We ran SevenNet-l3i5 (machine-learned potential) on L12 PtAu3 and found that its E_f is 0.04 eV/atom. When NaCrSe2 (R-3m) is calculated with DFT-r2SCAN (remark: doubtful: it includes the strain energy of another functional's geometry), the E_f is -1.10 eV/atom. We ran DFT-PBE on monoclinic Ge2SiN4 (Cc) and found that its E_f is -0.27 eV/atom. We ran DFT (LDA) on trigonal TiMo3C2N2 (P-3m1) and found that its E_f is -0.80 eV/atom.